Calculated properties

DyCo₂Ge₂ (space group I4/mmm, #139) by HSEsol → magnetic moment per atom 1.01 μ_B/atom
MgYAuCu, (110) film, about 7 Å thick by HSE06 → computed band gap 0.00 eV
MgYPt₂ (space group Fm3̄m, #225), neutral Y on the Pt site, periodic cell with 32 atoms by r²SCAN → DOS near E_F (about ±0.4 eV) 0.446 states/eV per atom
Ti₃MoAl₂ (101̄0) (space group P3̄m1, #164), 11.6 Å thick by r2SCAN+rVV10+SOC → electron work function 4.05 eV
Nb₃Mo₁₃ (space group Pm3̄m, #221), Re on the Mo site (site 3 of 4), substitution level 1/26 by r²SCAN → lattice parameter along the a axis 6.345 Å, average nearest-neighbor distance at the 8-coordinate dopant site 2.734 Å, change in average atomic volume -0.200 %
SrRuGe₃ (space group P6₃/mmc, #194), neutral Ge vacancy, supercell size: 30 atoms, reference: pure elements by r²SCAN → E_f 1.52 eV
Ti5Re3 (space group Pmm2) by PET-OMAD-S (machine-learned potential) → cell volume per atom 15.3 A^3/atom
PtAu₂Zn (space group P4mm, #99) by HSE06 → DOS near E_F (about ±0.4 eV) 0.236 states/eV per atom, isotropic shear modulus μ (Hill approximation) 38.86 GPa, aggregate Young's modulus Y (VRH) 107.7 GPa, single-crystal elastic constant C11 228.5 GPa, single-crystal elastic constant C12 105.7 GPa, single-crystal elastic constant C13 143.7 GPa
Fe4Ge (space group I4/m), (110) surface, 13.1 Å film by r²SCAN → magnetic moment per atom 2.04 μ_B/atom
Cd₄ZnS₄Te (100) (space group I4̄m2, #119), 8.3 Å thick by LDA → EA 4.40 eV
beta-lead(IV) oxide (space group P4₂/mnm, #136), Mg on the Pb site, dopant: Mg, 25% by AM05 → computed energy separation between the highest filled and lowest empty states 0.000 eV
PdAg₂ (001) (space group Pnma, #62), 9.1 Å thick by GAM → DOS near E_F (about ±0.2 eV) 0.317 states/eV per atom